First-principles data

Q: What does GGA-PBEsol give for α-quartz-type CO₂ (at a pressure of 10 GPa)?
A: The wavenumber of the lowest-lying optical phonon at the Brillouin zone centre (negative if imaginary) is 213.2 cm^-1 and the orientationally averaged electronic relative permittivity εr,∞ is 3.502.

Q: What does GGA-PBEsol give for InGa₂N₃ in P3m1 (uniaxial [11̄00] strain of +1.2%)?
A: The harmonic average of the effective mass of holes over crystal directions is 0.196 m_0, the total energy per atom referenced to zero strain is 1.157 meV per atom and the uniaxial stress (+ tensile, − compressive) is 2.539 GPa.

Task: estimate the GGA-PBE result for W₃VS₇Se in P3m1.
Answer: electronic density of states near the Fermi level (within about 0.4 eV) 0.166 states/eV per atom, spin polarisation in the vicinity of the Fermi level -27.32 % and largest local magnetic moment (spin contribution) 0.966 μB

Task: estimate the GGA-PBE result for Pd₅B in I4/mmm (uniaxial [110] strain of +1.2%).
Answer: electronic density of states near the Fermi level (within about 0.2 eV) 0.709 states/eV per atom, total energy per atom referenced to zero strain 0.987 meV per atom and uniaxial stress (+ tensile, − compressive) 1.973 GPa

Q: What does GGA-PBE give for MnIrNiSn₇ in Fmm2?
A: The ΔHf is -0.08 eV/atom.

Q: What does PBEsol+D3(BJ) give for In₅AlN₆ in P3m1?
A: The ΔHf is -0.39 eV/atom.

Task: estimate the WC result for NiGe in Pm3̄m.
Answer: electronic density of states near the Fermi level (within about 0.2 eV) 0.504 states/eV per atom and avg. Fermi velocity vF 6.515 10⁵ m/s

Task: estimate the GGA-PBE result for LuBiAl2O6 in P4/mmm (at 2.5 GPa).
Answer: wavenumber of the lowest-lying optical phonon at the Brillouin zone centre (negative if imaginary) -252.5 cm^-1

Q: What does GW (G₀W₀@PBE) give for ordered Ti₀.₅Zr₀.₅S₂ in P3m1 (uniaxial [112̄0] strain of +1.5%)?
A: The theoretical Eg (direct) is 1.407 eV.

Task: estimate the vdW-DF result for TaSnSe₄ in P3̄m1 (remark: doubtful).
Answer: electronic density of states near the Fermi level (within about 0.4 eV) 0.551 states/eV per atom

Task: estimate the GGA-PBEsol result for ordered CsGeBr₁.₅I₁.₅ in Cm (-3.6% (001) biaxial strain, out-of-plane dimension fixed) (remark: doubtful).
Answer: shortest I nearest-neighbour distance 2.767 angstrom

Task: estimate the PBE+U result for BaSrCoNiO₅ in Pmmm.
Answer: cell volume per atom 13.0 Å³/atom

Q: What does GGA-PBEsol give for Mg₄HfSiO₈ in F4̄3m?
A: The G_VRH is 70.89 GPa, the Young's modulus (Voigt–Reuss–Hill average) is 184.7 GPa, the C11 is 235.1 GPa, the C12 is 116.7 GPa and the C44 is 79.92 GPa.

Q: What does r2SCAN+D3(BJ) give for BrF₃ in Cmc2₁ (+1% (001) biaxial strain, out-of-plane dimension fixed)?
A: The electron effective mass is 1.49 m_0.

Task: estimate the LAK result for ordered AgI₀.₅Br₀.₅ in P4/mmm.
Answer: ΔHf -0.62 eV/atom

Task: estimate the GGA-PBEsol result for ordered CdSn₀.₅Ge₀.₅O₃ in R3.
Answer: cell volume per atom 11.4 Å³/atom

Q: What does GGA-PBE give for Fe₄PtNi₃ in Cmmm (uniaxial [010] strain of +1%)?
A: The longest Pt bond length in the first coordination shell is 2.605 angstrom and the avg. transverse strain εT is -0.315 %.

Q: What does vdW-DF-C09 give for CoPtNi₆Si₄ in Pm (uniaxial [010] strain of +1.6%)?
A: The theoretical bandgap is 0.00 eV.

Q: What does HSE06@PBE give for BaSrMgTeO₆ in F4̄3m?
A: The theoretical Eg (direct) is 3.632 eV.

Q: What does PET-OMAD-S (machine-learned potential) give for GaAlP2 in R3m?
A: The cell volume per atom is 20.3 Å³/atom.

Q: What does GGA-PBEsol give for MnPtAgGe in F4̄3m?
A: The magnetic moment is 1.03 μB/atom.

Q: What does rev-vdW-DF2 give for ordered MnSe₀.₂₅Te₀.₇₅ in Pmm2?
A: The largest local magnetic moment (spin contribution) is 3.567 μB.

Q: What does Stillinger-Weber (force field) give for zinc-blende ZnS (biaxially strained by -1.2% in the (001) plane)?
A: The wavenumber of the lowest-lying optical phonon at the Brillouin zone centre (negative if imaginary) is 475.0 cm^-1.

Task: estimate the SevenNet-0 (machine-learned potential) result for ordered Ga₀.₇₅Al₀.₂₅N in Cm.
Answer: energy per atom referenced to the Pm-ordered phase with 38% unlike pairs 0.566 meV per atom

When PbSe (NaCl type, Fm-3m) is measured, the band gap is 0.26 eV (at L).
Q: What does rev-vdW-DF2 give for PbSe in Cmcm?
A: The theoretical bandgap is 0.72 eV.

Q: What does PBE+D3 give for ZnHgSeTe in Pmm2 (+1% biaxial strain in the (100) plane)?
A: The theoretical bandgap is 0.00 eV.

Q: What does GFN1-xTB (tight binding) give for W₂MoS₉ in Cmmm?
A: The theoretical bandgap is 0.00 eV.

Q: What does HSE06@PBE give for SnGeSi₄ in Imm2 (biaxially strained by +1.5% in the (001) plane)?
A: The theoretical Eg (direct) is 0.673 eV.

Task: estimate the DFT-LDA result for MgO in F-43m (on the lattice of ZnO).
Answer: average nearest-neighbor distance 1.950 angstrom and mean bond length between the Mg site and its 4 nearest neighbours 1.950 angstrom

Task: estimate the GGA-PBE result for Mn₃AgN in P4̄m2 (biaxially strained by -0.5% in the (001) plane).
Answer: cell parameter a 3.985 angstrom, cell parameter along the c axis 3.893 angstrom, density 7.699 g/cm^3, average nearest-neighbor distance 2.123 angstrom, shortest Mn nearest-neighbour distance 1.946 angstrom and longest Mn bond length in the first coordination shell 1.994 angstrom

Q: What does GGA-PBE give for K₂NaAlAs₂ in Ibam?
A: The theoretical bandgap is 1.02 eV.

Task: estimate the PET-OMat-S (machine-learned potential) result for NdLaAl₂Si₂ in Imm2.
Answer: bulk modulus K 80 GPa